Calculated properties

magnesium cadmium hafnium oxide MgCdHfO4 (P4122, tetragonal) by r²SCAN+rVV10 => bulk modulus B 147 GPa
zirconium tantalum silicide Zr2TaSi2 (Immm, orthorhombic) by r2SCAN => bulk modulus B 156 GPa
barium lutetium oxide Ba3Lu4O9 (R3, rhombohedral) by r2SCAN => bulk modulus B 120 GPa
barium zirconium phosphide BaZrP2 (P63/mmc, hexagonal) by r2SCAN => bulk modulus B 75 GPa
cadmium tin telluride Cd14SnTe16 (Cm, monoclinic) by r²SCAN+rVV10 => bulk modulus B 35 GPa
NdAl3C3 (R3m) by r²SCAN+rVV10 => bulk modulus B 155 GPa
Be2Ge3As2Te (P-4m2, tetragonal) by r²SCAN+rVV10 => bulk modulus B 73 GPa
radium niobium oxide RaNbO3 (P63/mmc, hexagonal) by r²SCAN+rVV10 => bulk modulus B 157 GPa